Simulation summary

Formula & Space group & Theory & Remark & Alloy formation enthalpy from the P-3m1 parent compounds LaGa2Ge2 and LaGa2Si2 [meV/atom] \\
\hline
La3Ga6SiGe5 & R3, No. 146 & r2SCAN+D3(BJ)+SOC & doubtful: it includes the strain energy of another functional's geometry & -0.376 \\